Computed values

HSE12 predicts that ordered Al0.75Ga0.25O (C2, #5) ((001) biaxial strain, ε = -1%) has a computed minimum direct band gap of 3.906 eV and a median optical transition energy E_med of 8.862 eV.

SevenNet-0 (machine-learned potential) gives TiNbAlC (P-3m1) (P-3m1 order with 17% unlike pairs) a configurational energy relative to the ordered P-3m1 structure containing 0% unlike pairs of -12.53 meV atom⁻¹.

HSE06 predicts that Ta4SnC2As (P-6m2, #187) has a volume of 14.8 Å^3/atom.

HSE06 predicts that HgCN2 (P21/c) (-1% biaxial strain in the (001) plane) has a computed minimum direct band gap of 3.279 eV and a median optical transition energy E_med of 7.726 eV.